Simulation summary

With r2SCAN, we obtain for La2GeB2O8 [Pbcn] a bulk modulus K of 133 GPa.

Calculations on RbLaZnS3 [Cmcm] with r2SCAN+rVV10 yield an energy above the hull (EAH) of 29 meV/atom, a cohesive energy (E_coh) of 4.42 eV atom⁻¹ and a mass density of 3.88 g/cc.

With r2SCAN+rVV10, we obtain for Na2CaUTe4 [P2/m] a formation energy per atom of -1.3 eV atom⁻¹.

With r2SCAN, we obtain for columbite-type magnesium metavanadate a band gap pressure coefficient of -3.6 meV/GPa, a calculated derivative of the band gap with respect to ln V of 0.54 eV, a calculated dE_g^dir/d ln V of 0.44 eV and an inverse volume compressibility of 149 GPa.